Computed values

[HSE06 hybrid DFT] Lu5Tl3 [P63/mcm], neutral Lu vacancy (8-fold site), 32-atom cell, Tl-rich (remark: doubtful: it includes the strain energy of another functional's geometry): formation energy E_f = 1.8 eV
[DFT (PBEsol)] Ti2VSn(110) slab [P4/mmm, tetragonal], slab thickness = 7.0 Å: mean nearest-neighbour distance = 2.669 Å, vertical distance between the film's topmost and bottommost nuclei = 5.388 Å, minimum atomic pair distance r_min = 2.559 Å
[HSE06 hybrid DFT] CeCo3B2 [P6/mmm, hexagonal], neutral Co antisite on the B site (CoB), vs. pure elements, 36 atoms/cell (remark: doubtful: it includes the strain energy of another functional's geometry): formation energy E_f = 2.6 eV
[HSE06 hybrid DFT] La2Pt3Zn4In [P-4m2, tetragonal], neutral Pt antisite on the Zn site (PtZn) (site 2 of 3), vs. pure elements, 30 atoms/cell (remark: doubtful: it includes the strain energy of another functional's geometry): formation energy E_f = -0.2 eV
[HSE06 hybrid DFT] Zr6Al2P [P-62m, hexagonal]: enthalpy of formation = -0.7 eV per atom
[HSE06 hybrid DFT] scheelite-type YVO4 [I41/a], Ta substituting for V, 1 in 4: computed widest gap in the density of states around EF = 4.591 eV, computed E_gap (HOMO-LUMO) = 4.591 eV; vs lab value: undoped YVO4 (I41/amd): band gap = 3.7 eV (phosphor host, Eu activated)
[WC] ordered ZnSe0.25Te0.75 [Pmm2, orthorhombic], neutral vacant Te site (VTe) (site 2 of 2), periodic cell with 32 atoms: computed widest gap in the density of states around EF = 1.324 eV, computed E_gap (HOMO-LUMO) = 1.324 eV
[DFT-LDA] Fr2AsOF5(100) slab [I4mm, tetragonal], slab thickness = 12.7 Å (remark: doubtful: it includes the strain energy of another functional's geometry): specific surface energy = 0.2 J/m²
[HISS] MgSnIn4S8 [R3m, rhombohedral], Si replacing In (SiIn) (4-fold site), site fraction 1/8: density of states within about 0.4 eV of the Fermi energy = 0.080 states/eV per atom
[r2SCAN meta-GGA] TiNb2Si2 [P4/mbm, tetragonal], Al replacing Si (AlSi), site fraction 1/12: substitution energy = 0.9 eV
[r2SCAN meta-GGA] GeSi7C7Sn [P3m1, trigonal]: density of states within about 0.4 eV of the Fermi energy = 0.121 states/eV per atom
[mTASK] BaPtAl6 [P4/mmm, tetragonal]: density of states within about 0.4 eV of the Fermi energy = 0.248 states/eV per atom
[DFT-LDA] Ti2TaMoAl8 [Pmm2, orthorhombic]: density of states within about 0.4 eV of the Fermi energy = 0.536 states/eV per atom
[r2SCAN meta-GGA] NbCoAl [Pnma, orthorhombic]: volume = 14 Å³ per atom
[DFT (PBEsol)] AuAg(11-20) slab [P-6m2, hexagonal], slab thickness = 8.6 Å: work function = 4.7 eV
[MACE-MPA-0 (machine-learned potential)] ScBiGa4Al2N8 [Pm, monoclinic]: transverse elastic wave velocity in the polycrystal = 3.259 km s⁻¹, Debye characteristic temperature from elastic data = 465.7 K
[BEEF-vdW] LaY2Li2Ag [I4mm, tetragonal]: density of states within about 0.4 eV of the Fermi energy = 1.200 states/eV per atom, energy relative to the composition-weighted average of LaY2Ag3 and LaY2Li3 in their P4/mmm forms = -8.000 meV per atom
[HSE06 hybrid DFT] Co3AuSn2 [P-3m1, trigonal]: density of states within about 0.2 eV of the Fermi energy = 0.295 states/eV per atom, spin polarisation in the vicinity of the Fermi level = -32.18 %, maximum atom-resolved spin moment = 1.674 Bohr magnetons
[DFT (PBEsol)] NbW2Mo8 [C2/m, monoclinic]: bulk modulus B0 = 280 GPa
[r2SCAN+D3(BJ)-ATM+SOC] CdInSbS [R3m, rhombohedral]: computed E_gap (HOMO-LUMO) = 0.138 eV
[DFT (PBEsol)] TaWCo4 [P63mc, hexagonal]: enthalpy of formation = -0.1 eV per atom
[r2SCAN meta-GGA] Ru3PtGeSi3(110) slab [P4mm, tetragonal], slab thickness = 6.3 Å: computed Eg = 0.0 eV
[BEEF-vdW] Sc2InN(10-10) slab [P63/mmc, hexagonal], slab thickness = 14.0 Å (remark: doubtful: it includes the strain energy of another functional's geometry): specific surface energy = 1.6 J/m²
[r2SCAN+D3(BJ)-ATM] LuVO4 [C2/c, monoclinic], Pd replacing Lu (Pd_Lu), site fraction 1/4: substitution energy = 11.2 eV
[r2SCAN+SOC] YCuBi2(100) slab [P4/nmm, tetragonal], slab thickness = 9.0 Å: work function = 3.9 eV
[r2SCAN+D3(BJ)] CdAt2 [R-3m, rhombohedral], free-standing 2D crystal, 2L: energy of cleavage = 0.2 J/m²
[PBEsol+U] wolframite-type NiMoO4, Cu replacing Ni (CuNi), site fraction 1/4 (remark: not the ground state): cell spin magnetic moment = 7 Bohr magnetons, maximum atom-resolved spin moment = 1.678 Bohr magnetons
[DFT (PBEsol)] LaIrZn [Pnma, orthorhombic], neutral vacant La site (VLa), periodic cell with 24 atoms: density of states within about 0.4 eV of the Fermi energy = 0.466 states/eV per atom
[MACE-MPA-0 (machine-learned potential)] Ta3Mn [Pm-3n, cubic], neutral Ta antisite on the Mn site (TaMn), supercell size: 32 atoms, chemical potential limit: Mn-rich: formation energy E_f = 0.4 eV
[r2SCAN-L] V2P [Pnma]: density of states within about 0.4 eV of the Fermi energy = 0.806 states/eV per atom
[r2SCAN+rVV10] CdZnTe2 [P1], Mn substituting for Zn (site 3 of 4), 1 in 8: cell spin magnetic moment = 5 Bohr magnetons, maximum atom-resolved spin moment = 4.508 Bohr magnetons
[DFT-LDA] IrCu3Al6(11-20) slab [P3m1, trigonal], slab thickness = 4.1 Å: density of states within about 0.2 eV of the Fermi energy = 0.483 states/eV per atom